At the r²SCAN+SOC level, Sc₅SnTe₅(100) [C2/m] (slab thickness = 6.1 Å) shows a workfunction of 4.01 eV.
At the HSE06 level, Pd₂Ge₃(001) [Pnma] (slab thickness = 9.5 Å) (remark: doubtful: it includes the strain energy of another functional's geometry) shows a surface energy per unit area of 1.12 J m-2.
According to r2SCAN, SrCuAs(112̄0) [P6̄m2] (slab thickness = 6.2 Å) has a surface energy per unit area of 0.97 J m-2.
According to r²SCAN+SOC, Mg substituting for In (site 1 of 2) in Ca2In3 [Fdd2] (1 in 18) (remark: doubtful: it includes the strain energy of another functional's geometry) has a substitutional energy of 0.70 eV.
At the PBEsol level, the neutral carbon interstitial (Cᵢ) in Cu₃Sn [I4/mmm] (32-atom simulation cell) shows a D(E) averaged from about 0.4 eV below to about 0.4 eV above EF of 0.309 states/eV per atom.
According to r²SCAN+D3(BJ), a free-standing 2D crystal of Mo₂S₂SeTe [C2/m] (1-layer slab) has a me* of 0.53 m_0.
According to HSE06, NaMg₂AlS₄(100) [I4̄2m] (slab thickness = 9.0 Å) has a calculated Eg of 3.01 eV.
According to PBEsol, LaCr₂P₂ [I4/mmm] has a unit cell dimension a of 3.749 Å and a lattice parameter c of 11.64 Å.
At the HSE06 level, a neutral germanium monovacancy (V_Ge) in Rb₂ZnGe [Cmcm] (32-atom simulation cell) (remark: doubtful: the moment doesn't fit the electron count, so bands are partly filled on this k-mesh) shows a calculated widest gap in the density of states around EF of 0.220 eV, a calculated energy of the lowest unoccupied state relative to the highest occupied state of 0.000 eV, a net spin magnetisation per cell of 1.25 Bohr magnetons and a maximum local spin moment of 0.041 Bohr magnetons.
At the CAM-B3LYP level, SrMg2H6 [P-31m] shows a calculated widest gap in the density of states around EF of 7.120 eV and a calculated energy of the lowest unoccupied state relative to the highest occupied state of 7.120 eV.
At the r²SCAN+D3(BJ) level, silicon on the gallium site (Si_Ga) in GaAl₂BAs₄ [R3m] (sublattice concentration 1/4) (remark: doubtful: it includes the strain energy of another functional's geometry) shows a substitutional energy of 1.44 eV.
At the PET-OMat-S (machine-learned potential) level, NaFeH3 [P63/mmc] shows a softest optical mode frequency at q = 0 (negative if unstable) of 50.59 1/cm.
According to PBEsol, orthorhombic PtSi has a D(E) averaged from about 0.4 eV below to about 0.4 eV above EF of 0.239 states/eV per atom, a VRH shear modulus G of 75.70 GPa, a Young's modulus E in the Hill approximation of 201.2 GPa, a νH of 0.329, a longitudinal sound speed in the polycrystalline material of 4.882 km/s and a transverse wave speed cT in a polycrystalline solid of 2.467 km/s.
At the SevenNet-l3i5 (machine-learned potential) level, Ga substituting for Al in In4AlAs4Sb [I-4m2] (1 in 5) shows a substitutional energy of 0.30 eV.
At the r²SCAN+D3(BJ)-ATM level, BaNb₂O₆(100) [Pbam] (slab thickness = 6.1 Å) shows an E_vac − E_VBM of 5.99 eV.
At the PBEsol level, Co₆GaAl₅(010) [Cmmm] (slab thickness = 18.0 Å) shows a workfunction of 4.94 eV.
According to HSE06, Hf₂NbMoC₄(112̄0) [R3m] (slab thickness = 4.8 Å) (remark: doubtful: it includes the strain energy of another functional's geometry) has a surface energy per unit area of 3.45 J m-2.
According to HSE06, the (311) surface of PaO2 [Fm-3m] (8.1 Å film) has a D(E) averaged from about 0.2 eV below to about 0.2 eV above EF of 0.505 states/eV per atom.
At the HSE12s level, SrMg₄Ag₂(001) [P4₂/mnm] (slab thickness = 11.4 Å) (remark: doubtful) shows a D(E) averaged from about 0.2 eV below to about 0.2 eV above EF of 0.382 states/eV per atom.
At the r²SCAN+D3(BJ) level, a neutral Si vacancy (next to 1 Mo, 3 Si and 8 Ti) in Ti4MoSi3 [Cmmm] (32-atom cell, from the pure elements) shows a formation enthalpy of 2.32 eV.
At the HSE06 level, a neutral vanadium monovacancy (v_V) in UV₂O₆ [P3̄1m] (27-atom simulation cell) shows a net spin magnetisation per cell of 7 Bohr magnetons and a maximum local spin moment of 1.288 Bohr magnetons.
According to mBEEF, Fe₅Si(101) [P4/mmm] (slab thickness = 10.6 Å) has a workfunction of 3.96 eV.
According to r²SCAN+rVV10, the (101) surface of La5Cu4Zn [P4/mmm] (10.6 Å film) has a surface energy per unit area of 1.24 J m-2.
According to r²SCAN+D3(BJ)-ATM, Bi substituting for Sb (site 3 of 5) in In2Ga4AsSb5 [P3m1] (1 in 15) has a substitutional energy of 0.50 eV.
At the PET-OMat-S+D3(BJ) (machine-learned potential) level, a neutral niobium monovacancy (V_Nb) (site 6 of 8) in ordered NbAs₀.₂₅P₀.₇₅ [Pm] (32-atom host supercell, chemical potentials taken from the elemental phases) shows a formation enthalpy of 4.12 eV.
At the PET-OMat-S (machine-learned potential) level, sulfur on the tellurium site (S_Te) (3-fold site) in SnSb₂Te₄ [R3̄m] (sublattice concentration 1/16) (remark: doubtful: it includes the strain energy of another functional's geometry) shows a substitutional energy of 0.08 eV.
At the BEEF-vdW level, arsenic on the selenium site (As_Se) (site 2 of 3) in ZrPt₂S₃Se₃ [P3m1] (sublattice concentration 1/12) shows a substitutional energy of 0.71 eV.
According to MACE-MPA-0 (machine-learned potential), the (110) surface of Fe2CoGe [F-43m] (4.0 Å film) has a surface energy per unit area of 1.74 J m-2.
At the M08-SO level, InAl₅Te₃Se₃ [Cm] shows a calculated Eg of 4.17 eV.
At the r2SCAN level, a neutral selenium-on-gold antisite defect (Se_Au) in Au₃TaSe₄ [P4̄3m] (32-atom simulation cell) shows a net spin magnetisation per cell of 1 Bohr magnetons and a maximum local spin moment of 0.295 Bohr magnetons.
According to r2SCAN, a neutral aluminum-on-iron antisite defect (Al_Fe) in BaFeAl₃ [Pm3̄m] (35-atom simulation cell) has an average outward displacement of the defect's nearest neighbors of 0.244 Å and a largest host-atom relaxation distance of 0.255 Å.
According to HSE06, ordered Ba₀.₇₅Sr₀.₂₅(001) [Cmcm] (slab thickness = 10.3 Å) has a calculated Eg of 0.00 eV.